Simulation summary

wurtzite CdO (P63mc) was studied in r²SCAN, where its vibrational free energy (50 K) equals 46 meV/atom, its vibrational free energy (100 K) equals 42 meV/atom, its vibrational free energy (200 K) equals 25 meV/atom, its vibrational free energy (298 K) equals -1 meV/atom, its vibrational free energy (600 K) equals -121 meV/atom and its vibrational free energy (1000 K) equals -336 meV/atom.
Within r²SCAN, barium lanthanum gallium oxide (BaLaGaO4) (P2_12_12_1) is found to have a vibrational free energy (50 K) of 52 meV/atom, a vibrational free energy (100 K) of 49 meV/atom, a vibrational free energy (200 K) of 35 meV/atom, a vibrational free energy (298 K) of 12 meV/atom, a vibrational free energy (600 K) of -96 meV/atom and a vibrational free energy (1000 K) of -296 meV/atom.
CdSb2O6 (P-31m) was studied in r²SCAN, where its vibrational free energy (50 K) equals 71 meV/atom, its vibrational free energy (100 K) equals 69 meV/atom, its vibrational free energy (200 K) equals 60 meV/atom, its vibrational free energy (298 K) equals 44 meV/atom, its vibrational free energy (600 K) equals -40 meV/atom and its vibrational free energy (1000 K) equals -206 meV/atom.
Within r²SCAN, spodiosite-type Ca2PO4Cl is found to have a vibrational free energy (50 K) of 74 meV/atom, a vibrational free energy (100 K) of 73 meV/atom, a vibrational free energy (200 K) of 63 meV/atom, a vibrational free energy (298 K) of 46 meV/atom, a vibrational free energy (600 K) of -41 meV/atom and a vibrational free energy (1000 K) of -210 meV/atom.
Within r²SCAN, the Mo-Al compound MoAl4 (Cm) is found to have a vibrational free energy (50 K) of 47 meV/atom, a vibrational free energy (100 K) of 45 meV/atom, a vibrational free energy (200 K) of 34 meV/atom, a vibrational free energy (298 K) of 14 meV/atom, a vibrational free energy (600 K) of -87 meV/atom and a vibrational free energy (1000 K) of -280 meV/atom.
Within r²SCAN, orthorhombic lithium orthothiostannate is found to have a vibrational free energy (50 K) of 44 meV/atom, a vibrational free energy (100 K) of 42 meV/atom, a vibrational free energy (200 K) of 28 meV/atom, a vibrational free energy (298 K) of 5 meV/atom, a vibrational free energy (600 K) of -107 meV/atom and a vibrational free energy (1000 K) of -313 meV/atom.
lanthanum titanium oxide (LaTi3O7) (P2_1/m) was studied in r²SCAN+U, where its vibrational free energy (50 K) equals 66 meV/atom, its vibrational free energy (100 K) equals 65 meV/atom, its vibrational free energy (200 K) equals 57 meV/atom, its vibrational free energy (298 K) equals 41 meV/atom, its vibrational free energy (600 K) equals -43 meV/atom and its vibrational free energy (1000 K) equals -210 meV/atom.
Within r²SCAN+rVV10, chalcopyrite lithium gallium telluride (I-42d) is found to have a vibrational free energy (50 K) of 30 meV/atom, a vibrational free energy (100 K) of 24 meV/atom, a vibrational free energy (200 K) of 1 meV/atom, a vibrational free energy (298 K) of -33 meV/atom, a vibrational free energy (600 K) of -179 meV/atom and a vibrational free energy (1000 K) of -432 meV/atom.
LiSiB6 (Cmce) was studied in r²SCAN, where its vibrational free energy (50 K) equals 113 meV/atom, its vibrational free energy (100 K) equals 113 meV/atom, its vibrational free energy (200 K) equals 111 meV/atom, its vibrational free energy (298 K) equals 105 meV/atom, its vibrational free energy (600 K) equals 59 meV/atom and its vibrational free energy (1000 K) equals -50 meV/atom.
NbBa3As3O (Pnma) was studied in r²SCAN+rVV10, where its vibrational free energy (50 K) equals 29 meV/atom, its vibrational free energy (100 K) equals 23 meV/atom, its vibrational free energy (200 K) equals -1 meV/atom, its vibrational free energy (298 K) equals -36 meV/atom, its vibrational free energy (600 K) equals -186 meV/atom and its vibrational free energy (1000 K) equals -443 meV/atom.
manganese iron silicide (Mn3Fe2Si3) (P6_3/mcm) was studied in r²SCAN, where its vibrational free energy (50 K) equals 47 meV/atom, its vibrational free energy (100 K) equals 46 meV/atom, its vibrational free energy (200 K) equals 35 meV/atom, its vibrational free energy (298 K) equals 15 meV/atom, its vibrational free energy (600 K) equals -86 meV/atom and its vibrational free energy (1000 K) equals -278 meV/atom.
Within r²SCAN, sodium tantalum oxide (Na5TaO5) (C2/c) is found to have a vibrational free energy (50 K) of 56 meV/atom, a vibrational free energy (100 K) of 54 meV/atom, a vibrational free energy (200 K) of 43 meV/atom, a vibrational free energy (298 K) of 24 meV/atom, a vibrational free energy (600 K) of -73 meV/atom and a vibrational free energy (1000 K) of -259 meV/atom.
ZrNiAl-type RuHfP was studied in r²SCAN, where its vibrational free energy (50 K) equals 37 meV/atom, its vibrational free energy (100 K) equals 34 meV/atom, its vibrational free energy (200 K) equals 17 meV/atom, its vibrational free energy (298 K) equals -10 meV/atom, its vibrational free energy (600 K) equals -135 meV/atom and its vibrational free energy (1000 K) equals -358 meV/atom.
Within r²SCAN, the Ca-In compound CaIn (I4/mmm) is found to have a vibrational free energy (50 K) of 21 meV/atom, a vibrational free energy (100 K) of 14 meV/atom, a vibrational free energy (200 K) of -12 meV/atom, a vibrational free energy (298 K) of -51 meV/atom, a vibrational free energy (600 K) of -212 meV/atom and a vibrational free energy (1000 K) of -486 meV/atom.
hafnium copper antimonide (Hf5CuSb3) (P6_3/mcm) was studied in r²SCAN, where its vibrational free energy (50 K) equals 23 meV/atom, its vibrational free energy (100 K) equals 18 meV/atom, its vibrational free energy (200 K) equals -5 meV/atom, its vibrational free energy (298 K) equals -40 meV/atom, its vibrational free energy (600 K) equals -191 meV/atom and its vibrational free energy (1000 K) equals -452 meV/atom.
Within r²SCAN, lanthanum tantalum nitride (La3Ta2N6) (I4/mmm) is found to have a vibrational free energy (50 K) of 56 meV/atom, a vibrational free energy (100 K) of 53 meV/atom, a vibrational free energy (200 K) of 40 meV/atom, a vibrational free energy (298 K) of 19 meV/atom, a vibrational free energy (600 K) of -85 meV/atom and a vibrational free energy (1000 K) of -279 meV/atom.
the Sr-Mg-Bi compound SrMg2Bi2 (P-3m1) was studied in r²SCAN+rVV10, where its vibrational free energy (50 K) equals 23 meV/atom, its vibrational free energy (100 K) equals 17 meV/atom, its vibrational free energy (200 K) equals -9 meV/atom, its vibrational free energy (298 K) equals -47 meV/atom, its vibrational free energy (600 K) equals -205 meV/atom and its vibrational free energy (1000 K) equals -474 meV/atom.
Within r²SCAN+U, YMnAlO5 (Pbam) is found to have a vibrational free energy (50 K) of 79 meV/atom, a vibrational free energy (100 K) of 79 meV/atom, a vibrational free energy (200 K) of 73 meV/atom, a vibrational free energy (298 K) of 62 meV/atom, a vibrational free energy (600 K) of -6 meV/atom and a vibrational free energy (1000 K) of -151 meV/atom.
Within r²SCAN+U, magnesium iron oxide (MgFe2O5) (Cmcm) is found to have a vibrational free energy (50 K) of 69 meV/atom, a vibrational free energy (100 K) of 68 meV/atom, a vibrational free energy (200 K) of 61 meV/atom, a vibrational free energy (298 K) of 48 meV/atom, a vibrational free energy (600 K) of -30 meV/atom and a vibrational free energy (1000 K) of -189 meV/atom.
silver rhodium tin sulfide (AgRhSnS4) (Imma) was studied in r²SCAN, where its vibrational free energy (50 K) equals 40 meV/atom, its vibrational free energy (100 K) equals 37 meV/atom, its vibrational free energy (200 K) equals 22 meV/atom, its vibrational free energy (298 K) equals -3 meV/atom, its vibrational free energy (600 K) equals -122 meV/atom and its vibrational free energy (1000 K) equals -337 meV/atom.
barium calcium selenide (Ba2CaSe3) (P-3m1) was studied in r²SCAN+rVV10, where its vibrational free energy (50 K) equals 20 meV/atom, its vibrational free energy (100 K) equals 14 meV/atom, its vibrational free energy (200 K) equals -12 meV/atom, its vibrational free energy (298 K) equals -50 meV/atom, its vibrational free energy (600 K) equals -210 meV/atom and its vibrational free energy (1000 K) equals -483 meV/atom.
calcium magnesium vanadium oxide (CaMg30VO32) (P4/mmm) was studied in r²SCAN+U, where its vibrational free energy (50 K) equals 73 meV/atom, its vibrational free energy (100 K) equals 73 meV/atom, its vibrational free energy (200 K) equals 68 meV/atom, its vibrational free energy (298 K) equals 57 meV/atom, its vibrational free energy (600 K) equals -11 meV/atom and its vibrational free energy (1000 K) equals -157 meV/atom.
Within r²SCAN+U, zinc blende cobalt monoxide (F-43m) is found to have a vibrational free energy (50 K) of 60 meV/atom, a vibrational free energy (100 K) of 58 meV/atom, a vibrational free energy (200 K) of 48 meV/atom, a vibrational free energy (298 K) of 29 meV/atom, a vibrational free energy (600 K) of -64 meV/atom and a vibrational free energy (1000 K) of -244 meV/atom.
La2W3O12 (lanthanum(III) tungstate) (C2/c) was studied in r²SCAN, where its vibrational free energy (50 K) equals 68 meV/atom, its vibrational free energy (100 K) equals 66 meV/atom, its vibrational free energy (200 K) equals 53 meV/atom, its vibrational free energy (298 K) equals 34 meV/atom, its vibrational free energy (600 K) equals -62 meV/atom and its vibrational free energy (1000 K) equals -243 meV/atom.
DySCl (P2_1/c) was studied in r²SCAN, where its vibrational free energy (50 K) equals 32 meV/atom, its vibrational free energy (100 K) equals 27 meV/atom, its vibrational free energy (200 K) equals 8 meV/atom, its vibrational free energy (298 K) equals -22 meV/atom, its vibrational free energy (600 K) equals -157 meV/atom and its vibrational free energy (1000 K) equals -395 meV/atom.
Within r²SCAN+rVV10, CdZn4Te4S (Imm2) is found to have a vibrational free energy (50 K) of 24 meV/atom, a vibrational free energy (100 K) of 18 meV/atom, a vibrational free energy (200 K) of -6 meV/atom, a vibrational free energy (298 K) of -43 meV/atom, a vibrational free energy (600 K) of -197 meV/atom and a vibrational free energy (1000 K) of -461 meV/atom.
Nb2SrKO6F (Immm) was studied in r²SCAN, where its vibrational free energy (50 K) equals 59 meV/atom, its vibrational free energy (100 K) equals 57 meV/atom, its vibrational free energy (200 K) equals 45 meV/atom, its vibrational free energy (298 K) equals 25 meV/atom, its vibrational free energy (600 K) equals -74 meV/atom and its vibrational free energy (1000 K) equals -261 meV/atom.
defect stannite zinc gallium selenide was studied in r²SCAN, where its vibrational free energy (50 K) equals 29 meV/atom, its vibrational free energy (100 K) equals 24 meV/atom, its vibrational free energy (200 K) equals 4 meV/atom, its vibrational free energy (298 K) equals -28 meV/atom, its vibrational free energy (600 K) equals -168 meV/atom and its vibrational free energy (1000 K) equals -414 meV/atom.
lanthanum rhodium oxide (LaRh2O6) (P-31m) was studied in r²SCAN, where its vibrational free energy (50 K) equals 64 meV/atom, its vibrational free energy (100 K) equals 62 meV/atom, its vibrational free energy (200 K) equals 52 meV/atom, its vibrational free energy (298 K) equals 34 meV/atom, its vibrational free energy (600 K) equals -56 meV/atom and its vibrational free energy (1000 K) equals -232 meV/atom.
Hf3Cu4Ge2 (P-62m) was studied in r²SCAN, where its vibrational free energy (50 K) equals 29 meV/atom, its vibrational free energy (100 K) equals 26 meV/atom, its vibrational free energy (200 K) equals 6 meV/atom, its vibrational free energy (298 K) equals -24 meV/atom, its vibrational free energy (600 K) equals -160 meV/atom and its vibrational free energy (1000 K) equals -400 meV/atom.
Within r²SCAN+rVV10, P2S7 (P2_1/c) is found to have a vibrational free energy (50 K) of 51 meV/atom, a vibrational free energy (100 K) of 48 meV/atom, a vibrational free energy (200 K) of 32 meV/atom, a vibrational free energy (298 K) of 8 meV/atom, a vibrational free energy (600 K) of -104 meV/atom and a vibrational free energy (1000 K) of -311 meV/atom.
Within r²SCAN, alpha-PbMgNa2 is found to have a vibrational free energy (50 K) of 22 meV/atom, a vibrational free energy (100 K) of 16 meV/atom, a vibrational free energy (200 K) of -10 meV/atom, a vibrational free energy (298 K) of -47 meV/atom, a vibrational free energy (600 K) of -206 meV/atom and a vibrational free energy (1000 K) of -476 meV/atom.